Calculated properties

Within r2SCAN meta-GGA, a substitutional In impurity at the Mg site (13-fold site) in Ag$_{2}$RhMg$_{3}$ (space group P4/mmm) (substituted fraction x = 1/12) is found to have a substitutional energy of -0.1 eV.

Within r2SCAN+D3(BJ), a substitutional Sc impurity at the Y site (site 3 of 4) in Sn$_{8}$CuY$_{4}$ (space group Pmm2) (substituted fraction x = 1/8) (remark: doubtful: it includes the strain energy of another functional's geometry) is found to have a substitutional energy of 0.6 eV.

A substitutional Cs impurity at the Rb site (5-fold site) in Rb$_{2}$SiS$_{3}$ (space group C2/m) (substituted fraction x = 1/12) was studied in PET-OMat-S (machine-learned potential), where its substitutional energy equals -0.1 eV.

A substitutional Bi impurity at the Se site (next to 4 Cu) in Cu$_{4}$TeSe$_{5}$ (space group Pmmn) (substituted fraction x = 1/20) was studied in DFT (PBEsol), where its substitutional energy equals 1.0 eV.

A substitutional Se impurity at the Sb site (site 2 of 4) in Al$_{2}$GaPSb$_{2}$ (space group P1) (substituted fraction x = 1/8) was studied in r2SCAN meta-GGA (remark: doubtful), where its substitutional energy equals -0.4 eV.

A substitutional Pt impurity at the Fe site in FeTa$_{4}$P (space group P4/mcc) (substituted fraction x = 1/4) was studied in PET-OMat-S (machine-learned potential), where its substitutional energy equals -0.6 eV.

Within DFT (PBEsol), Sr substituting for K (site 3 of 3) in K3NaZn2Sn2 (space group Pm) (1 in 12) is found to have a substitutional energy of -0.5 eV.

A substitutional Ag impurity at the Pd site (site 2 of 4) in Zn$_{2}$Pd$_{9}$Hf (space group P4/mmm) (substituted fraction x = 1/36) was studied in r2SCAN meta-GGA, where its substitutional energy equals 0.1 eV.

Within r2SCAN+SOC, a substitutional Bi impurity at the Sb site in NiLaSb (space group P6$_{3}$/mmc) (substituted fraction x = 1/8) is found to have a substitutional energy of 0.9 eV.

Within optB88-vdW, a substitutional Hf impurity at the Ti site (site 2 of 3) in Pt$_{3}$Ti$_{4}$ (space group R-3) (substituted fraction x = 1/16) (remark: doubtful: it includes the strain energy of another functional's geometry) is found to have a substitutional energy of 0.1 eV.

Within DFT (PBEsol), a substitutional Sn impurity at the Cu site in chalcopyrite AlCuTe$_{2}$ (substituted fraction x = 1/10) (remark: doubtful) is found to have a substitutional energy of 2.1 eV.

A substitutional Zr impurity at the Nb site (site 1 of 2) in NbS$_{3}$-I (space group P-1) (substituted fraction x = 1/8) was studied in PET-MAD-S 1.6+D3(BJ) (machine-learned potential), where its substitutional energy equals -1.7 eV.